Calculated properties

* tetragonal NbNiSr<sub>2</sub>O<sub>6</sub> [I4/m]: DFT-r2SCAN calculated bandgap 0.0 eV
* rhombohedral Ga<sub>2</sub>Zn<sub>2</sub>O<sub>5</sub> [R3m]: DFT-HSE06 calculated bandgap 3.0 eV
* Sc2SiO5 [C2/c]: DD-r2SCANH calculated bandgap 8.0 eV
* tetragonal GaHg<sub>2</sub>CuS<sub>4</sub> [I-4], start: HSE06: GW (G0W0@HSE06) calculated bandgap 0.9 eV